r²SCAN predicts that Cs3Pd2 in R-3 has a net magnetic moment of 0.00 μB per atom.
r²SCAN gives ReAlSi in P4/nmm, tetragonal a bulk modulus of 223 GPa.